1. tetragonal PbTiSr2O6 (I4/m, #87): DFT-PBEsol formation energy -2.48 eV per atom
2. hexagonal SnNaP (P63mc, #186): DFT-PBE elastic constant C33 40.90 GPa, elastic constant C44 10.63 GPa, Poisson's ratio (Hill average) 0.251, longitudinal speed of sound in a polycrystal 3.849 km/s, transverse speed of sound in a polycrystal 2.218 km/s, elastic Debye temperature 247.2 K